DFT results

At the r²SCAN level, Li3CuS8 in Pc shows a width of the hyperbolic range of photon energy of 0.00 eV, a chroma C* of 15, a lightness L* of 48, a redness a* of 0.00, a yellowness b* of -15 and a least plasma energy over polarisations of 1.83 eV.
According to optB86b-vdW, Rb6O in Cmmm has a density of 2.07 g/cm³, an energy above competing phases of 28 meV/atom and a states at Fermi level of 0.59 per eV per atom.
At the perturbation theory (r²SCAN) level, Au2InGaTe4 in Pccm shows an electronic permittivity, as AMSET was given it of 8.8.
At the r²SCAN+DMFT at 600 K with a fixed double counting, paramagnetic, from the conductivity under 0.5 eV level, Ca3Co4Ge4 in I-43m (double counting: fixed, bands: r2scan, kelvin: 600, wavelength: 5000) shows a plasma energy of the conductivity under 0.5 eV by DMFT of 3.32 eV.
According to r²SCAN, LiMgAlF6 in P312 (temperature: 300, grain: 20) has a lattice thermal conductivity in its best direction at 300 K by the Boltzmann equation in r2SCAN of 8.14 W/(m K), a mean lattice thermal conductivity with one isotope of each element at 300 K by the Boltzmann equation in r2SCAN of 7.92 W/(m K), a share of the heat-carrying phonons' scattering that is by four-phonon collisions at 300 K by the Boltzmann equation in r2SCAN of 5.3 %, a free path beyond which half of the heat is carried at 300 K by the Boltzmann equation in r2SCAN of 18.4 nm, a lattice thermal conductivity along a at 300 K by the Boltzmann equation in r2SCAN of 7.75 W/(m K) and a lattice thermal conductivity along b at 300 K by the Boltzmann equation in r2SCAN of 7.75 W/(m K).
At the r²SCAN+rVV10 level, Bi2OF4 in P-1 shows a density of 8.83 g/cm³ and a cohesive energy of 4.00 eV/atom.
According to r²SCANh, CdSn3GeTe2Se3 in P3m1 has a formation energy of -0.4 eV/atom.
At the r²SCAN+rVV10 level, Cs5RbIn2Bi2As2(001) in Cm (remark: may be polar) shows a surface energy of 0.3 J/m2.